Q: What does vdW-DF2 give for a 2D sheet of monoclinic MoS2Se2W (space group P2/m) (1-layer-thick film) (remark: doubtful)?
A: The CBM depth below vacuum is 4.42 eV.

Q: What does rVV10 give for a 2D sheet of monoclinic ordered PtS0.5Se1.5 (space group Pm) (2 ML) (remark: doubtful)?
A: The CBM depth below vacuum is 5.14 eV.

Q: What does PBEsol+D3(BJ) give for a (100) slab of tetragonal Mg2S4SeZn3 (space group I-4m2) (t_film = 5.8 Å)?
A: The CBM depth below vacuum is 3.13 eV.

Q: What does DFT-r2SCAN give for a (010) slab of orthorhombic Bi2CaO4 (space group Fdd2) (t_film = 14.9 Å)?
A: The CBM depth below vacuum is 2.50 eV.

Q: What does DFT-HSE06 give for the (110) surface of Al2SbBi (space group I-42d) (13.3 Å film)?
A: The CBM depth below vacuum is 3.88 eV.

Task: estimate the DFT (LDA) result for a (100) slab of tetragonal Cs2H4Ni (space group I4/mmm) (t_film = 15.2 Å).
Answer: CBM depth below vacuum 2.23 eV

Q: What does r2SCAN+D3(BJ) give for a (110) slab of orthorhombic O4TiV (space group C2221) (t_film = 9.2 Å) (remark: doubtful: the cells may differ in a second way, such as a distortion that only some of them made, so their differences needn't come from the stated change)?
A: The CBM depth below vacuum is 4.88 eV.

Q: What does DFT-PBEsol give for a (100) slab of tetragonal CdGeK2O4 (space group I-4) (t_film = 8.8 Å)?
A: The CBM depth below vacuum is 3.53 eV.

Task: estimate the DFT-PBEsol result for a (010) slab of orthorhombic GaO (space group Immm) (t_film = 6.0 Å).
Answer: CBM depth below vacuum 3.35 eV

Task: estimate the HSEsol result for a 2D sheet of monoclinic HfSe4Sn (space group P21/m) (1-layer-thick film).
Answer: CBM depth below vacuum 5.09 eV

Task: estimate the r2SCAN+rVV10 result for a (010) slab of monoclinic BrHORb2 (space group P21/m) (t_film = 6.6 Å).
Answer: CBM depth below vacuum 1.05 eV

Q: What does HISS give for the (100) surface of ZrNbNO3 (space group P21) (10.0 Å film)?
A: The CBM depth below vacuum is 3.93 eV.

Q: What does DFT-PBEsol give for a (010) slab of monoclinic BeSeTe3Zn3 (space group Cm) (t_film = 6.2 Å)?
A: The CBM depth below vacuum is 3.68 eV.

Task: estimate the TASK result for a sheet of WMo2Se4Te2 (space group Cm) (1 layer) (remark: doubtful).
Answer: CBM depth below vacuum 3.92 eV

Q: What does DFT-r2SCAN give for a (11-20) slab of 3R-CuO2Sc (t_film = 9.6 Å)?
A: The CBM depth below vacuum is 1.69 eV.

Q: What does DFT-r2SCAN give for the (11-20) surface of ZnSe (space group R3m) (8.0 Å film)?
A: The CBM depth below vacuum is 3.49 eV.
Experimentally, ZnSe (F-43m) has an electron affinity of 4.09 eV (300 K).